Computed values

At the one-shot HSE06 on r2SCAN+rVV10 orbitals and geometries level, a free-standing (010) film of 6 cation layers cut from antipolar orthorhombic (Pbca) HfO2 (indexed on a 10.0 × 5.2 × 5.0 Å cell, with 2 × (O replaced by 2 F) on each face per 50 Å² cell) (remark: not checked against measurements; the bare film is only metastable) shows an energy change from the bare film (per O replaced by 2 F, taking up HF and giving off H2O, negative if favorable) of -2.855 eV and a change in ionisation energy from the bare film (from the bulk band edge, mean of both faces) of -0.92 eV.
At the LDA on r2SCAN+rVV10 geometries level, a free-standing (100) film of 6 cation layers cut from cubic (Fm-3m) ZrO2 (with 2 H2O taken up on each face per 26 Å² cell) (remark: the same calculation in r2SCAN+rVV10 missed its lab check; the film left that phase as it relaxed, and what it became depends on the search; the bare film was held to its symmetry) shows an energy change from the bare film (per H2O taken up, negative if favorable) of -2.697 eV.
According to one-shot HSE06 on r2SCAN+rVV10 orbitals and geometries, an unsupported (011) nanosheet comprising 8 cationic layers of orthorhombic Pca21-Hf0.5Zr0.5O2 (polar axis c, Hf and Zr in alternate planes, with 3 H2O taken up on each face per 37 Å² cell) (remark: the same calculation in r2SCAN+rVV10 missed its lab check; includes the effect of the field from its faces' net charge; the bare film is only metastable) has an energy change from the bare film (per H2O taken up, negative if favorable) of -1.222 eV.
According to PBEsol on r2SCAN+rVV10 geometries, a freestanding (0001)-oriented film of wurtzite AlN (P63mc, 7 cation layers thick) (2×2 cell, with 3 × (OH⁻ added on the positive face and H⁺ added on the negative face) per 33 Å² cell) (remark: not checked against measurements; the bare film is only metastable) has an energy change from the bare film (per pair of charges put on the faces, taking up H2O, negative if favorable) of -5.219 eV.